At the r²SCAN+rVV10//rev-vdW-DF2 level, Si3H8* on Si-terminated C54-TiSi2(111) precovered by F* at 15.4 nm⁻² (surface cell area 1.36 nm²) (remark: the same calculation in rev-vdW-DF2 missed its lab check on clean surfaces; the surface itself rearranges; the layer rearranges into a lower form than its reference; an adsorbed state may be short-lived; it may split as it lands; the layer has a lower arrangement that the search missed; may include a further rebuilding of the surface) shows an E_ads (negative if bound) of -0.32 eV.
According to ωB97M-V//r²SCAN+rVV10, octafluorocyclobutane adsorbed on hydroxylated wurtzite ZnO(0001), with 5.6 bridging OH per nm² (intact molecule, surface coverage 0.92 nm^-2) (remark: not checked against measurements; the slab has an unscreened polarization field) has an adsorption energy E_ads (negative = exothermic) of -0.54 eV.
At the HSE06-D3//r²SCAN+rVV10 level, Sn(NMe2)4 adsorbed on Si(111), with one Cl on each top Si atom (intact molecule, surface coverage 0.87 nm^-2) (remark: not checked against measurements) shows an adsorption energy E_ads (negative = exothermic) of -0.63 eV.
According to r²SCAN+rVV10//rev-vdW-DF2, CH4 adsorbed on Ru/Si-terminated CsCl-type RuSi(110) precovered with 8.2 CH3 per nm² (surface cell area 0.97 nm²) (remark: the same calculation in rev-vdW-DF2 missed its lab check on clean surfaces; the surface itself rearranges) has an E_ads (negative if bound) of -0.15 eV and a change in E_ads with respect to the pristine surface (positive = less strongly bound) of 0.01 eV.
According to rev-vdW-DF2, tmeda adsorbed on Si-terminated NiSi2(111) precovered with 15.6 Ni per nm² (1.15 nm² cell, tmeda: tetramethylethylenediamine) (remark: this method missed its lab check on clean surfaces) has an E_ads (negative if bound) of -2.23 eV and a change in E_ads with respect to the pristine surface (positive = less strongly bound) of -0.71 eV.
At the rev-vdW-DF2 level, the Si-terminated HfSi(210) slab with SiBr3CH3 adsorbed (bulk axes b < c < a) (remark: this method missed its lab check) shows an E_ads (negative if bound) of -0.89 eV and a formation energy with CH4(g), SiH4(g), HBr(g) and H2(g) as reference species of -3.14 eV.
At the ωB97M-V//r²SCAN+rVV10 level, MoO2Cl2 adsorbed on GaN(10-10), with one NH2 on each top Ga and one H on each top N (coverage 1.01 per nm², intact) (remark: not checked against measurements) shows an adsorption energy E_ads (negative = exothermic) of -1.78 eV.
At the RPBE//rev-vdW-DF2 level, Co(acac)2 adsorbed on Si-terminated CoSi2(111) precovered with 6.1 Co per nm² (1.49 nm² cell, acac: acetylacetonate) (remark: the same calculation in rev-vdW-DF2 missed its lab check on clean surfaces) shows an E_ads (negative if bound) of -0.34 eV and a change in E_ads with respect to the pristine surface (positive = less strongly bound) of -1.02 eV.
At the r²SCAN+rVV10//rev-vdW-DF2 level, CH3OH adsorbed on the Ir(211) surface precovered with 12.8 × 10^14 F atoms/cm² (surface cell area 1.09 nm²) (remark: the same calculation in rev-vdW-DF2 missed its lab check on clean surfaces) shows an E_ads (negative if bound) of -1.45 eV and a change in E_ads with respect to the pristine surface (positive = less strongly bound) of -0.34 eV.
According to RPBE//rev-vdW-DF2, Ru(MeCp)2 adsorbed on Ru(0001) precovered with 7.5 CO per nm² (surface cell area 1.59 nm²) (remark: the same calculation in rev-vdW-DF2 missed its lab check on clean surfaces) has an E_ads (negative if bound) of 1.68 eV and a change in E_ads with respect to the pristine surface (positive = less strongly bound) of 1.19 eV.
According to r²SCAN+rVV10//rev-vdW-DF2, AlH3(N(CH3)3) adsorbed on Al-terminated RuAl(100) precovered with 2.5 (EtCp) per nm² (surface cell area 1.61 nm²) (remark: the same calculation in rev-vdW-DF2 missed its lab check on clean surfaces; the layer rearranges into a higher form than its reference, and a lower one may exist; the search may have missed a lower arrangement of the layer) has an E_ads (negative if bound) of -1.85 eV.
According to r²SCAN+rVV10, HBr adsorbed on Ge(111), with one Cl on each top Ge atom (coverage 0.80 per nm², intact) (remark: not checked against measurements) has an adsorption energy E_ads (negative = exothermic) of -0.16 eV.
According to r²SCAN+rVV10//rev-vdW-DF2, NiCp(NO) adsorbed on Ni/Si-terminated NiSi(111) precovered with 2.6 Si per nm² (1.16 nm² cell) (remark: the same calculation in rev-vdW-DF2 missed its lab check on clean surfaces; an adsorbed state may be short-lived) has an E_ads (negative if bound) of -2.32 eV and a change in E_ads with respect to the pristine surface (positive = less strongly bound) of 0.95 eV.
At the rev-vdW-DF2 level, HCl adsorbed on Si-terminated tetragonal WSi2(112) precovered with 14.5 O per nm² (1.24 nm² cell) (remark: this method missed its lab check on clean surfaces; the surface itself rearranges; an adsorbed state may be short-lived; only a state on top of the layer, and a chemisorbed one may have been missed; the layer has a lower arrangement that the search missed; may include a further rebuilding of the surface) shows an E_ads (negative if bound) of -0.26 eV.
According to optB88-vdW//rev-vdW-DF2, SiH(CH3)3 adsorbed on the Mo(110) surface precovered with 5.3 × 10^14 Br atoms/cm² (surface cell area 1.12 nm²) (remark: the same calculation in rev-vdW-DF2 missed its lab check on clean surfaces; the layer rearranges into a higher form than its reference, and a lower one may exist) has an E_ads (negative if bound) of -0.56 eV.
At the optB88-vdW//rev-vdW-DF2 level, Zn(C2H5)2 adsorbed on Rh(111) precovered with 2.5 Me-amd per nm² (1.57 nm² cell, Me-amd: N,N'-dimethylacetamidinate) (remark: the same calculation in rev-vdW-DF2 missed its lab check on clean surfaces; it may split as it lands) shows an E_ads (negative if bound) of -1.01 eV.
At the RPBE//rev-vdW-DF2 level, SiH2I2 adsorbed on Si-terminated Mo3Si(110) precovered with 8.9 Si per nm² (1.35 nm² cell) (remark: the same calculation in rev-vdW-DF2 missed its lab check on clean surfaces) shows an E_ads (negative if bound) of 0.27 eV.
At the rev-vdW-DF2 level, CO on Al/Ir-terminated IrAl(110) in the presence of preadsorbed iodine (4.9 × 10¹⁴ atoms/cm²) (surface cell area 1.02 nm²) (remark: this method missed its lab check on clean surfaces) shows an E_ads (negative if bound) of -1.91 eV and a change in E_ads with respect to the pristine surface (positive = less strongly bound) of 0.28 eV.
According to HSE06-D3//r²SCAN+rVV10, BCl3 on monoclinic ZrO2(001) after fluorination to 7.5 bridging F per square nanometre (intact molecule, surface coverage 0.93 nm^-2) (remark: not checked against measurements; partly dissociated, with a bond stretched by over 18%) has an adsorption energy E_ads (negative = exothermic) of -1.47 eV.
At the rev-vdW-DF2//r²SCAN+rVV10 level, WF6 adsorbed on fluorinated rutile GeO2(110), with 5.6 terminal F and 5.6 bridging F per nm² (coverage 0.93 per nm², intact) (remark: not checked against measurements; depends on the slab's thickness) shows an adsorption energy E_ads (negative = exothermic) of -0.22 eV.
At the r²SCAN+rVV10 level, PH3 adsorbed on bare GaP(110) (coverage 0.80 per nm², intact) (remark: this method missed its lab check) shows an adsorption energy E_ads (negative = exothermic) of -0.88 eV.
At the optB88-vdW//rev-vdW-DF2 level, AlH(CH3)2* on Al-terminated Al3Ti(110) precovered by N(CH3)2* at 3.6 nm⁻² (surface cell area 1.4 nm²) (remark: the same calculation in rev-vdW-DF2 missed its lab check on clean surfaces; the layer rearranges into a higher form than its reference, and a lower one may exist; an adsorbed state may be short-lived; it may split as it lands) shows an E_ads (negative if bound) of -1.25 eV.
At the r²SCAN+rVV10//rev-vdW-DF2 level, atomic F adsorbed on Si-terminated MnP-type RhSi(011) (axes b < a < c) precovered with 15.2 Si per nm² (surface cell area 1.58 nm²) (remark: the same calculation in rev-vdW-DF2 missed its lab check on clean surfaces) shows an E_ads (negative if bound) of -5.41 eV and a change in E_ads with respect to the pristine surface (positive = less strongly bound) of 0.01 eV.
According to rev-vdW-DF2//r²SCAN+rVV10, OH adsorbate on α-quartz SiO2(0001) with 9.7 F atoms nm⁻² (intact molecule, surface coverage 0.70 nm^-2) (remark: not checked against measurements) has an adsorption energy E_ads (negative = exothermic) of -0.22 eV.